Zn3Ta2O8 (C2/c, #15) by r²SCAN shifted to the HSE06 gap -> refractive index (589 nm, 44° from c) 2.01, refractive index at 589 nm in a direction 18° from the a axis 2.03, refractive index for 589 nm light polarised parallel to the b-axis 2.04
LaYH2Cl4 (P-6m2) by r²SCAN+rVV10 shifted to the HSE06 gap -> real part of the refractive index at 589 nm with the electric field perpendicular to c 2.01, refractive index along the c axis at 589 nm 1.88
Ni2PdF6 (P-31m, #162) by r²SCAN+U shifted to the HSE06 gap -> real part of the refractive index at 589 nm with the electric field perpendicular to c 1.68, refractive index along the c axis at 589 nm 1.67
TlFe2AuCl8 (P-1) by r²SCAN+U+rVV10 shifted to the HSE06 gap -> refractive index at 589 nm for light polarized at 29° to b 1.98, refractive index (589 nm, 33° from c) 2.03, refractive index (589 nm, 57° from c) 2.13
ordered Ba0.25Sr0.75SnO3 (Pm, #6) by r²SCAN shifted to the HSE06 gap -> refractive index at 589 nm nearly normal to the ab plane 1.98, refractive index for 589 nm light polarised parallel to the b-axis 1.99, refractive index at 589 nm in a direction 4° from the a axis 1.99
C10H11NO3S (P-1, #2) by r²SCAN+rVV10 shifted to the HSE06 gap -> n(589 nm) nearly ⊥ bc 1.58, refractive index (589 nm, 20° from c) 1.91, refractive index at 589 nm for light polarized at 10° to b 1.94
CrSnO4 (P21/c, #14) by r²SCAN+U shifted to the HSE06 gap -> refractive index at 589 nm nearly normal to the ab plane 2.76, refractive index for 589 nm light polarised parallel to the b-axis 2.91, refractive index at 589 nm in a direction 3° from the a axis 2.90
C18H14FNO4 (P21) by r²SCAN+rVV10 shifted to the HSE06 gap -> refractive index at 589 nm in a direction 22° from the a axis 1.64, refractive index for 589 nm light polarised parallel to the b-axis 1.81, refractive index (589 nm, 28° from c) 1.90